DFT results

crystal, system, method, remark, "built-in potential V_bi (n-type Schottky barrier at the top electrode minus that at the bottom, at D = 0) [V]"
"MFM capacitor at V = 0 (film: Pca21 HfO2 (001), both electrodes: Mo (110))", "8 cation planes thick, bcc Mo strained to fit the film, abrupt single-domain model, polarization counted from cubic fluorite, with 1/2 O added and 1/2 H added for each outermost cation at its top interface", PBEsol on r2SCAN+rVV10 geometries, "not checked against measurements; such voltages were far off in lab checks, mostly with the wrong sign", -0.25
shorted capacitor of wurtzite Al0.67Sc0.33N (0001) on Pt(111) and under W-ended WN(0001), "8 cation planes thick, ordered alloy with zigzag chains of the rarer cation, fcc Pt and NiAs-type WN strained to fit the film, abrupt single-domain model", PBEsol on r2SCAN+rVV10 geometries, "not checked against measurements; such voltages were far off in lab checks, mostly with the wrong sign", -0.80
bottom Pt(111) / wurtzite Al0.67Sc0.33N (0001) / top Pd(111) capacitor at short circuit, "8 cation planes thick, ordered alloy with zigzag chains of the rarer cation, fcc Pt and fcc Pd strained to fit the film, abrupt single-domain model", r2SCAN+rVV10, "not checked against measurements; such voltages were far off in lab checks, mostly with the wrong sign", -0.06
"MFM capacitor at V = 0 (film: Pca21 Hf0.5Zr0.5O2 (001), both electrodes: W (110))", "bcc W strained to fit an ordered-alloy film of 8 cation layers, sharp interfaces, single domain, P defined relative to cubic fluorite, additional O incorporated at the top-electrode interface (1/2 per outermost cation)", PBEsol on r2SCAN+rVV10 geometries, "not checked against measurements; such voltages were far off in lab checks, mostly with the wrong sign", -0.19
polar o-phase (Pca21) Hf0.5Zr0.5O2 (111) layer between two grounded Rh (111) contacts, "6 cation planes thick, ordered alloy, fcc Rh strained to fit the film, abrupt single-domain model, polarization counted from cubic fluorite, with 1 O added for each outermost cation at its top interface", r2SCAN+rVV10, "not checked against measurements; such voltages were far off in lab checks, mostly with the wrong sign", 0.70
"MFM capacitor at V = 0 (film: Pca21 Hf0.5Zr0.5O2 (111), both electrodes: Ru (0001))", "6 cation planes thick, ordered alloy, hcp Ru strained to fit the film, abrupt single-domain model, polarization counted from cubic fluorite, with In in place of all the outermost cations and 1/2 O removed for each outermost cation at its top interface", RPBE on r2SCAN+rVV10 geometries, "not checked against measurements; such voltages were far off in lab checks, mostly with the wrong sign", 0.76
"shorted FeCAP made of (001)-oriented Pca21 Hf0.5Zr0.5O2 and (111)-oriented, titanium-terminated TiN electrodes", "8 cation planes thick, ordered alloy, rock-salt TiN strained to fit the film, abrupt single-domain model, polarization counted from cubic fluorite, with Ru in place of the metal of the electrode's first plane at its top interface", RPBE on r2SCAN+rVV10 geometries, "not checked against measurements; such voltages were far off in lab checks, mostly with the wrong sign", 1.11
(0001)-oriented wurtzite Al0.67Sc0.33N between short-circuited titanium-terminated TiN(111) electrodes, "8 cation planes thick, ordered alloy with zigzag chains of the rarer cation, rock-salt TiN strained to fit the film, abrupt single-domain model, with Nb in place of the metal of the electrode's first plane at its top interface", r2SCAN+rVV10, "not checked against measurements; the electrode is strained by up to 5.6%; such voltages were far off in lab checks, mostly with the wrong sign", -0.04
wurtzite Al0.67Sc0.33N(0001) thin-film capacitor with its top and bottom Mo(110) electrodes shorted together, "8 cation planes thick, ordered alloy with zigzag chains of the rarer cation, bcc Mo strained to fit the film, abrupt single-domain model, with 1/3 H added for each outermost cation at its top interface", PBEsol on r2SCAN+rVV10 geometries, "not checked against measurements; such voltages were far off in lab checks, mostly with the wrong sign", 0.00
"MFM capacitor at V = 0 (film: Pca21 HfO2 (111), both electrodes: Ru (0001))", "6 cation planes thick, hcp Ru strained to fit the film, abrupt single-domain model, polarization counted from cubic fluorite, with 1 O added for each outermost cation at its top interface", LDA on r2SCAN+rVV10 geometries, "not checked against measurements; such voltages were far off in lab checks, mostly with the wrong sign", 0.63
polar tetragonal (P4mm) BaTiO3(001) slab between the (001) faces of two short-circuited platinum electrodes, "17-cation-plane film, BaO-ended, fcc Pt epitaxially strained to the film, abrupt interfaces, one polar domain, outermost cation layer at the top interface 100 % Sr", RPBE on r2SCAN+rVV10 geometries, "not checked against measurements; such voltages were far off in lab checks, mostly with the wrong sign", -0.17
shorted capacitor of polar (Pca21) Hf0.5Zr0.5O2 (001) on Ti-ended TiN(111) and under W(110), "8 cation planes thick, ordered alloy, rock-salt TiN and bcc W strained to fit the film, abrupt single-domain model, polarization counted from cubic fluorite", RPBE on r2SCAN+rVV10 geometries, "not checked against measurements; such voltages were far off in lab checks, mostly with the wrong sign", 0.92
"MFM capacitor at V = 0 (film: Pca21 ZrO2 (001), both electrodes: Mo (110))", "8 cation planes thick, bcc Mo strained to fit the film, abrupt single-domain model, polarization counted from cubic fluorite, with 1/2 O added for each outermost cation at its top interface", PBEsol on r2SCAN+rVV10 geometries, "not checked against measurements; such voltages were far off in lab checks, mostly with the wrong sign", -0.10
"MFM capacitor at V = 0 (film: Pca21 ZrO2 (111), both electrodes: Ru (0001))", "6 cation planes thick, hcp Ru strained to fit the film, abrupt single-domain model, polarization counted from cubic fluorite, with 1 O removed for each outermost cation at its top interface", PBEsol on r2SCAN+rVV10 geometries, "not checked against measurements; such voltages were far off in lab checks, mostly with the wrong sign", -0.30
a shorted capacitor of wurtzite AlN (0001) between Ru(0001) electrodes, "8 cation planes thick, hcp Ru strained to fit the film, abrupt single-domain model, with 1 N added for each outermost cation at its top interface", PBEsol on r2SCAN+rVV10 geometries, "not checked against measurements; such voltages were far off in lab checks, mostly with the wrong sign", 0.08
KNbO3(001) thin-film capacitor (polar tetragonal P4mm phase) with Ru-terminated RuAl(001) electrodes at zero bias (short circuit), "film of 16 cation layers, bottom termination NbO2, top termination KO, CsCl-structure RuAl electrodes matched to the film lattice, ideal abrupt interfaces, single-domain", RPBE on r2SCAN+rVV10 geometries, "not checked against measurements; the electrode is strained by up to 5.8%; sensitive to the k-mesh; carriers spilled into the film in r2SCAN+rVV10, so barriers and fields reflect a pinned band edge, not the interface; such voltages were far off in lab checks, mostly with the wrong sign", -0.15
wurtzite Al0.67Sc0.33N(0001) thin-film capacitor with its top and bottom W(110) electrodes shorted together, "8 cation planes thick, ordered alloy with zigzag chains of the rarer cation, bcc W strained to fit the film, abrupt single-domain model, with 2/3 N added for each outermost cation at its top interface", RPBE on r2SCAN+rVV10 geometries, "not checked against measurements; an electrode reconstructed; such voltages were far off in lab checks, mostly with the wrong sign", 0.71